We ran r²SCAN+rVV10 on Hf0.5Zr0.5O2:Ce (12.5 cat%) in the monoclinic P21/c phase (σ = 0, single SQS configuration, Hf14Zr14Ce4O64) and found that its effective coordination number of O is 3.4 and its mean bond length at O sites is 2.151 Å.
When the dissociation of adsorbed NH2NH into adsorbed NHNH and H on Mo(321) is calculated with rev-vdW-DF2 (remark: not checked against measurements), the reaction energy E_rxn, non-interacting separate adsorbates is -0.76 eV.
We ran PBEsol ΔSCF on r²SCAN+rVV10 geometries on a surface O atom (bonded to 2 Al, and to Si of the adsorbate; accepting an H bond from O; 0.1 Å above the adsorbate-free surface's top heavy atom) beside the adsorbed product of the step O-H* + SiH2Cl2 → O-SiH2Cl* + HCl on α-Al2O3 (0001) (hydroxylated, bridging OH: 15.3 nm⁻²) (surface coverage 0.73 nm⁻²) (remark: its lab check passed, but had no case like this; the product may have lower forms) and found that its EB(O 1s) (adsorbate-free surface E_vac = 0, calibrated to one experimental line) is 535.55 eV and its O 1s chemical shift referenced to the substrate's own O 1s line is 1.21 eV.
When a Cl atom occupying a Sb lattice site in AlSb (each chemical potential set to the energy per atom of the pure element) is calculated with r²SCAN+rVV10 with HSE06 band edges (remark: not checked against measurements), the formation energy with the Fermi level at midgap is 0.74 eV and the stable charge state q at midgap EF is 0.00 e.
When an In atom (neighbours O at 2.10, 2.11 and 2.11 Å; nearest metal Zn at 2.74 Å; 2.06 Å from the defect) with the most spin in its sphere at an O vacancy holding one H (charge 0; as H on metal; the missing O was bonded to 2 In, 1 Ga and 1 Zn; nearest metals Zn at 1.6 Å, In at 2.1 Å, In at 2.7 Å, Ga at 3.2 Å and Zn at 3.5 Å) in low-density amorphous InGaZnO4 (5.53 g/cm³) is calculated with LAK on r²SCAN geometries (remark: a learned potential made the glass; this form is never the stable one in HSE06), the s-projected atomic spin population (PAW sphere) is 0.169 electrons, the p-orbital spin population in the atom's PAW sphere is 0.109 electrons and the d-orbital spin population in the atom's PAW sphere is -0.013 electrons.
We ran PBEsol on HSE06 geometries on a N atom occupying an O lattice site in c-In2O3 (charge 0, spin 1/2, about C1 symmetry, nucleus: O with 4 In at 2.11 to 2.27 Å, 2.88 Å from the atom with the most spin) and found that its isotropic part of the ¹⁷O hyperfine tensor is -6.82 MHz, its anisotropic part b of the ¹⁷O hyperfine interaction (A∥ = a_iso + 2b) is -9.67 MHz and its net unpaired spin inside the atomic Voronoi polyhedron is 0.056 electrons.
When the reaction C5H7O2* + H* → Hacac at a full inhibitor layer of acetylacetone (enol) (bound by Hacac + NH2* → C5H7O2* + NH3; 3.4 per nm²) on a-Si3N4 surface bearing 4.3 NH2 groups and 4.3 NH groups per nm² (in-plane cell area 1.16 nm²) is calculated with transition-state theory on HSE06-D3(BJ)//r²SCAN+rVV10 (remark: r2SCAN+rVV10 missed its lab check on layers' densities and losses; a higher saddle may lie on the way; from a constrained structure, not a true saddle; its edge-sharing tetrahedra may be unusually reactive; one patch of a glass that a learned potential made; the slab has a lower form; with estimated vibrations), the Ea(forward, 250 °C) in the Arrhenius rate law is 4.46 eV and the log10 k_fwd (k_fwd in s⁻¹) at 250 °C is -29.5.
We ran HSE06-D3(BJ)//r²SCAN+rVV10 with a CCSD(T) cluster correction on the etch step (*Si)(*SiF)2SiF + F(g) → (*SiF)2SiF2 + *Si• (F• breaking the Si-Si back bond) on Si(110) covered by 1 ML F (one per top Si atom) (1.25 nm² slab cell) (remark: not checked against measurements) and found that its ΔE_rxn (separated reactants → product) is -3.42 eV.
We ran PBEsol + non-self-consistent spin-orbit coupling on rescaled r²SCAN geometries on an unsupported Ø 0.48 nm nanowire with [2-1-10] axial orientation, made of MoP (P-6m2, no. 187) (4 atoms per unit cell, composition Mo2P2, T = 300 K, transport along the wire axis) (remark: not checked against measurements) and found that its ballistic Landauer conductance is 2.15 G₀, its specific ballistic conductance Gb/A is 0.946 ×10¹⁵ S/m², its ballistic conductance per unit area relative to bulk is 1.51 and its CRTA conductivity divided by the bulk value at identical τ is 0.617.
We ran transition-state theory on CCSD(T)//PBE0-D3(BJ) on the gas-phase reaction Al(iBu)3 + H2O → Al(iBu)2(OH) + isobutane (remark: not checked against measurements; the reactants first form a complex; the barrier from the reactants' complex may be much higher) and found that its log10 of the reaction frequency per molecule (s⁻¹) in 100 Pa of co-reactant at 200 °C is 3.3, its log10 of the reaction frequency per molecule (s⁻¹) in 100 Pa of co-reactant at 300 °C is 3.2 and its log10 of the reaction frequency per molecule (s⁻¹) in 100 Pa of co-reactant at 400 °C is 3.1.
We ran RPBE on r²SCAN geometries on Co migration by the vacancy mechanism in Ti3SiC2 (P63/mmc) (on Si's site, paired with a vacancy of Si) (remark: the same calculation in r2SCAN missed its lab check; a lower path may be missing) and found that its activation energy of diffusion at a fixed vacancy concentration is 0.68 eV.
We ran GGA-PBEsol on polar orthorhombic (Pca21) Hf0.25Zr0.75O2 with Ce on 3.12% of the cation sites (σ = 0, single SQS configuration, Zr24Hf7CeO64) and found that its cell length a is 5.259 Å, its b-axis lattice constant is 5.057 Å and its lattice parameter c is 5.077 Å.
When one impact of a neutral 5 eV H atom on surface-fluorinated monoclinic HfO2(-111) (F areal density 18.3 nm⁻²) (incident along the normal, aimed at a point 0.1 Å from the highest Hf atom, on a line that passes 0.54 Å from F 1.8 Å above the top and 0.10 Å from Hf at the top, slab at 0 K, depths below the host's highest atom, negative above it) is calculated with r²SCAN molecular dynamics (remark: the total energy wasn't well conserved; one trajectory, not a mean), the E_kin of the slab at 11.8 fs is 0.46 eV, the E_kin of the slab at 14 fs is 0.51 eV, the E_kin of the slab at 21 fs is 0.36 eV, the E_kin of the slab at 27.9 fs is 0.32 eV, the E_kin of the slab at 34.8 fs is 0.42 eV and the E_kin of the slab at 41.4 fs is 0.45 eV.
When non-crystalline Ta30Al45N25 (quenched from the melt) is calculated with LDA on PBEsol geometries (remark: a learned potential made the glass), the total DOS per atom at the Fermi energy is 0.37 states/(eV atom).
We ran ωB97M-V//ωB97X-D3(BJ) on the reactant complex of the gas-phase abstraction Ru(PhEt)(chd) + CH3 → Ru(cyclo[C(CH2CH2)CHCHCHCHCH])(chd) + CH4 (doublet; PhEt: ethylbenzene, chd: 1,3-cyclohexadiene) (remark: not checked against measurements) and found that its H(298 K) − ΣH(free reactants, 298 K) is -3.5 kJ/mol.
When gaseous CuBr2 (name: copper dibromide) is calculated with PBE0-D3(BJ)//ωB97X-D3(BJ) (remark: not checked against measurements; the double hybrid and the other functionals disagree; a ground state's spin is unsure), the adiabatic ionization potential is 10.11 eV.
We ran HISS on a Si dangling bond (backed by two Si and one O) with added Cl near the interface of La-doped HfO2/SiO2 on Si(001) (0.4 Å into the Si from interface 4, the lower (001) face of Si against SiO2) (remark: one site in one model; shallow levels aren't counted; a lower structure may be missing) and found that its thermodynamically stable charge state across the entire band gap of Si is 0.00 e.
We ran RPBE ΔSCF on r²SCAN+rVV10 geometries on a surface Al atom (bonded to 6 Ni and 2 Al, and to 2 F of the adsorbate; 0.2 Å above the adsorbate-free surface's top heavy atom) beside reacted XeF2 (split into Xe (with no bond to the surface) and 2 × F (on Al)) on bare NiAl(110) (coverage 1.08 per nm²) (remark: its lab check passed, but had no case like this; other products may be lower) and found that its Al 2p3/2 chemical shift referenced to the substrate's own Al 2p3/2 line is 1.14 eV.
We ran r²SCAN+rVV10 on monoclinic (P21/c) ZrO2 with Ca on 6.25% of the cation sites and W on 6.25% of the cation sites (stress-free, one quasi-random Zr28Ca2W2O64 cell) (remark: not checked against measurements) and found that its shortest lattice parameter of the pseudocubic cell is 5.129 Å, its intermediate pseudocubic lattice parameter is 5.238 Å and its longest pseudocubic lattice parameter is 5.277 Å.
We ran binary-encounter-Bethe (BEB) theory on Hartree-Fock orbitals with an ωB97M-V threshold on gaseous WO(OH) (name: hydroxooxotungsten) (remark: not checked against measurements; Hartree-Fock's electronic state may differ from DFT's) and found that its σ_max (total electron-impact ionization) is 7.73 Å² and its electron energy at the ionization cross section maximum is 84 eV.
When wurtzite-type Zn0.67Mg0.33O containing Zr at 2.08% of cation sites and charge-balancing cation vacancies at 2.08% of cation sites (σ = 0, single SQS configuration, Zn30Mg16ZrO48) is calculated with r²SCAN+rVV10 (remark: not checked against measurements), the static k value perpendicular to the c-axis at fixed strain is 7.37 and the ε∥(0) for E ∥ c at fixed strain is 9.90.
We ran ωB97M-V/SMD//B3LYP-D4 with no outer waters on the aqueous conversion of [Zn(OH)2(H2O)3] (distorted trigonal bipyramidal, singlet) to [Zn(OH)2(H2O)] (T-shaped, singlet) (reaction balanced with liquid water) (remark: not checked against measurements) and found that its standard Gibbs energy change (ΔG°, 25 °C) is 6.2 kJ/mol.
When interstitial H in amorphous In-Ga-Zn oxide (In:Ga:Zn = 2:1:1) is calculated with HSE06 (relaxed in HSE06) (remark: a learned potential made the glass; not checked against measurements; the RPA puts such levels lower in energy), the sample-to-sample spread (1σ) in the +1/-1 transition level, with each charge at its most stable site and only the hydride form at charge -1 is 0.10 eV.
We ran HSE on an O vacancy with 2 N in place of 2 O beside it near the interface of amorphous SiO2 on amorphous InGaZnO4 (model 2) (0.5 Å into the amorphous InGaZnO4 from interface 2) (remark: one site in one model) and found that its net spin moment of the cell at charge +1 is 1 Bohr magnetons and its Hirshfeld spin population of the most spin-polarized atom, N, charge state +1 is 0.73 Bohr magnetons.
When w-GaN:Sc with Sc at 25% of cation sites ((0001) layer biaxially strained by -3%, one Ga36Sc12N48 quasirandom cell, no configurational averaging) is calculated with LDA (remark: not checked against measurements), the longitudinal wave velocity along the c axis at constant electric displacement is 7.84 km/s.
When gaseous GaO⁺ (triplet, cation of: gallium monoxide) is calculated with ωB97X-D3(BJ), the Hirshfeld charge of the gallium atom is 1.01 e, the Hirshfeld charge of the oxygen atom is -0.01 e, the Hirshfeld spin density on Ga is 0.64 and the Hirshfeld spin density on O is 1.36.
When the initial uptake of tetrakis(tert-butoxo)hafnium after the inhibitor butylphosphonic acid (100 Pa; a full layer wherever it stays) on bare Cu(111) surface relative to amorphous SiO2 with 4.1 OH nm⁻² (10 Pa precursor partial pressure) is calculated with transition-state theory on optB88-vdW//r²SCAN+rVV10 (no better than guessing on published processes) (remark: r2SCAN+rVV10 missed its lab check on sticking probabilities; first steps on ideal surfaces, not a film's selectivity; one patch of a glass that a learned potential made; the slab has a lower form; this approach missed its lab check on selectivity; uptake on Cu(111) is rough; uptake on SiO2 is rough), the orders of magnitude by which uptake on Cu(111) is faster than on SiO2 at 150 °C is -31.8, the orders of magnitude by which uptake on Cu(111) is faster than on SiO2 at 250 °C is -25.2 and the orders of magnitude by which uptake on Cu(111) is faster than on SiO2 at 350 °C is -20.7.
When Zr on Ba's site in tetragonal BaTiO3 (P4mm) (with the pure elements as reservoirs) is calculated with r²SCAN with HSE06 band edges (remark: the perfect host is probably unstable at 0 K; not checked against measurements), the formation energy with the Fermi level at midgap is -1.68 eV and the stable charge state q at midgap EF is 2 e.
When DB_As + F (As back-bonded to 2 Ga and 1 In) near the Al2O3/In0.5Ga0.5As(110) interface (In0.5Ga0.5As side of interface 2, the lower (110) face of In0.5Ga0.5As against Al2O3, 1.0 Å in) is calculated with r²SCAN (remark: one site in one model; the site was built around H, so may be tight; a lower structure may be missing; the passivant doesn't stay bonded at the defect; the defect moves or rebonds away from this site; not checked against measurements), the binding energy with respect to free atomic fluorine for a mid-gap Fermi level in In0.5Ga0.5As (positive means favourable) is 3.43 eV and the binding energy relative to an isolated F atom with the Fermi level at the conduction band minimum of In0.5Ga0.5As (positive = bound) is 3.52 eV.
When homolytic cleavage of the Pt–S bond in gaseous PtS is calculated with r²SCAN-D4//ωB97X-D3(BJ) (remark: not checked against measurements; includes a large, rough spin-orbit shift; a ground state's spin is unsure), the bond strength (BDE, 0 K) is 4.50 eV.
When an unsupported Ø 0.61 nm nanowire with [110] axial orientation, made of NZr (Fm-3m, no. 225) (8 atoms per unit cell, composition Zr4N4, T = 300 K, transport along the wire axis) is calculated with RPBE on rescaled r²SCAN geometries (remark: not checked against measurements), the ballistic conductance at E − EF = -0.2 eV is 2.92 G₀, the ballistic conductance at E − EF = -0.1 eV is 2.21 G₀, the ballistic conductance at E − EF = +0.1 eV is 1.05 G₀ and the ballistic conductance at E − EF = +0.2 eV is 2.96 G₀.
When a proton bonded to O at the 180° domain wall on (010) in polar orthorhombic (Pca2₁) Hf0.5Zr0.5O2 (with the tetragonal pattern reversed and the polar layers in register, which is locally Pbca, cations ordered in planes that alternate along c, charge +1, defect at (0.25, 0.75, 0.25) of the non-polar parent's cell, 3-fold O site, one defect per 53 Å² of wall) is calculated with HSE06 on r²SCAN+rVV10 geometries (remark: not checked against measurements; uncorrected for its images' field, which can attract the wall), the domain-wall binding energy of the defect (positive = bound) is 0.018 eV and the magnitude of the defect energy difference between the two domains is 0.002 eV.